{"formula": "AlB3N2P2", "sg": "P3m1", "xc": "DFT-LDA", "volume [Å^3/atom]": 11.3}
{"formula": "In2GaSb3", "sg": "Cm", "xc": "MACE-MPA-0 (machine-learned potential)", "lowest q = 0 optical phonon frequency ν_opt (minus sign if imaginary) [1/cm]": 34.84}
{"formula": "CsAuF2", "sg": "R-3m", "case": "cell parameters taken from CsAgF2", "xc": "DFT (PBE)", "remark": "doubtful", "hole conductivity effective mass (directional harmonic mean) [m₀]": 2.518}
{"formula": "RbAuO2", "sg": "Cmcm", "xc": "DFT (PBEsol)", "calculated minimum direct band gap [eV]": 1.948}
{"formula": "NaMgVO4", "sg": "Cmcm", "xc": "PET-OMat-S (machine-learned potential)", "volume [Å^3/atom]": 12.4}
{"formula": "Co2NiGe6", "sg": "P-3m1", "xc": "DFT (PBEsol)", "E_f [eV per atom]": -0.24}
{"formula": "Sb2AsPO8", "case": "isolated sheet", "xc": "DFT (PBEsol)", "remark": "doubtful", "electron affinity χ [eV]": 3.17}
{"formula": "Ti3Nb", "sg": "Imm2", "case": "-3% equibiaxial strain in (100), other strain components zero", "xc": "DFT (PBE)", "⟨dNN⟩ [Å]": 2.675, "minimum first-shell coordination distance d_min of Ti [Å]": 2.660, "maximum first-shell bond length around titanium [Å]": 2.952}
{"formula": "Cu2S", "sg": "Pn-3m", "xc": "r2SCAN meta-GGA", "me* [m₀]": 0.23}
{"formula": "ordered GeS0.5Se0.25Te0.25", "sg": "Pm", "case": "under biaxial strain of -1% in the (001) plane", "xc": "PBE0@PBE", "calculated minimum direct band gap [eV]": 1.752}
{"formula": "CaZrC4", "sg": "P2/m", "case": "P-1 ordered phase, 67% dissimilar pairs", "xc": "PET-OMat-S (machine-learned potential)", "remark": "doubtful", "speed of sound (shear waves, polycrystal) [km s⁻¹]": 3.289, "elastic-constant Debye temperature TD [K]": 468.3}
{"formula": "NbWAl10", "sg": "R-3", "xc": "DFT (PBEsol)", "volume [Å^3/atom]": 15.6}
{"formula": "GaAlO3", "sg": "R-3", "case": "pressurized to 3 GPa", "xc": "PET-OMat-S (machine-learned potential)", "volume [Å^3/atom]": 9.3}
{"formula": "B6N5P", "sg": "R3", "case": "under biaxial strain of -1.2% in the (0001) plane", "xc": "GLLB-SC", "me* [m₀]": 0.42}
{"formula": "Sr2Eu2Pd7Sn9", "sg": "P-4m2", "xc": "PBE+U", "E_f [eV per atom]": -0.66}
{"formula": "Fe6Co2PtNi3", "sg": "Pm", "case": "under biaxial strain of -1.2% in the (001) plane", "xc": "SevenNet-0 (machine-learned potential)", "strain-induced change in total energy [meV/atom]": 1.717, "average in-plane stress (tensile positive) [GPa]": -1.979}